Crystal	Symmetry	Method	Remark	Calculated electronic band gap [eV]
trigonal GeSb2SnTe2	P3m1, #156	HSE06	without spin-orbit coupling	0.07